Simulation summary

According to r2SCAN, Ga5IrRu4 (P4/mmm, tetragonal) has a DOS at E_F of 0.69 per eV per atom.
At the r2SCAN level, TmAsS (Pnma) shows a DOS at E_F of 0.009 per eV per atom.
According to r2SCAN, NiCoB (Fmmm, orthorhombic) has a DOS at E_F of 0.54 per eV per atom.
At the r2SCAN level, Cu2Mg3 (P4/mbm, tetragonal) shows a DOS at E_F of 0.26 per eV per atom.
At the r2SCAN level, Zn2AgBa2 (Amm2, orthorhombic) shows a DOS at E_F of 0.61 per eV per atom.
According to r2SCAN, Al9Ni3Ba2 (C2/c, monoclinic) has a DOS at E_F of 0.25 per eV per atom.
At the r2SCAN level, Fe3Cr3SiAs2 (P-62m, hexagonal) shows a DOS at E_F of 0.58 per eV per atom.
At the r2SCAN level, Au3Zr5S (P6_3/mcm, hexagonal) shows a DOS at E_F of 0.85 per eV per atom.
At the r2SCAN level, La4CO3 (Cmmm) shows a DOS at E_F of 0.32 per eV per atom.
At the r2SCAN level, Cu3LaP2 (C2/m, monoclinic) shows a DOS at E_F of 0.13 per eV per atom.
According to r2SCAN, AgGa3Al (P63mc) has a DOS at E_F of 0.32 per eV per atom.
At the r2SCAN level, Zn3Zr (P6_3/mmc, hexagonal) shows a DOS at E_F of 0.42 per eV per atom.
According to r2SCAN, AlPd3La2Si4 (P-4m2, tetragonal) has a DOS at E_F of 0.35 per eV per atom.
At the r2SCAN level, PdRhP (F-43m, cubic) shows a DOS at E_F of 0.54 per eV per atom.
According to r2SCAN, RuNb14Ta (P4/mmm, tetragonal) has a DOS at E_F of 1.18 per eV per atom.
According to r2SCAN, ZnAg5Ba6 (Cmmm, orthorhombic) has a DOS at E_F of 0.96 per eV per atom.
According to r2SCAN, Sn4Rh2La3 (C2/m, monoclinic) has a DOS at E_F of 0.60 per eV per atom.
At the r2SCAN level, Ga5Zn3Ba2 (P-4m2, tetragonal) shows a DOS at E_F of 0.40 per eV per atom.
According to r2SCAN, Ca3Ni2In5 (P4/mbm) has a DOS at E_F of 0.45 per eV per atom.
At the r2SCAN level, Ru5FeTa6 (Immm, orthorhombic) shows a DOS at E_F of 0.74 per eV per atom.
According to r2SCAN, Rh3NiNb2 (Cmmm, orthorhombic) has a DOS at E_F of 0.79 per eV per atom.
At the r2SCAN level, Mg5ScY6 (Immm, orthorhombic) shows a DOS at E_F of 1.11 per eV per atom.
According to r2SCAN, Y4AsS3 (I4/mmm, tetragonal) has a DOS at E_F of 0.41 per eV per atom.
According to r2SCAN, Ni6Y3Ge2 (Im-3m, cubic) has a DOS at E_F of 0.30 per eV per atom.
According to r2SCAN, La3MgIn3 (C2/m) has a DOS at E_F of 0.63 per eV per atom.
According to r2SCAN, Ir2RuSc3 (P-3m1, trigonal) has a DOS at E_F of 0.39 per eV per atom.
According to r2SCAN, Cs3Au3Ga (C2/m) has a DOS at E_F of 0.38 per eV per atom.
According to r2SCAN, Re2Ce2Si2C (C2/m, monoclinic) has a DOS at E_F of 0.73 per eV per atom.
At the r2SCAN level, MoV8Hf3 (P3m1, trigonal) shows a DOS at E_F of 1.54 per eV per atom.
According to r2SCAN, Ta4SiP (P4/mcc, tetragonal) has a DOS at E_F of 0.59 per eV per atom.
According to r²SCAN+rVV10, ScLa4Te5 (R-3m, rhombohedral) has a DOS at E_F of 0.69 per eV per atom.
At the r2SCAN level, AuPtLa2 (Pmc2_1, orthorhombic) shows a DOS at E_F of 0.81 per eV per atom.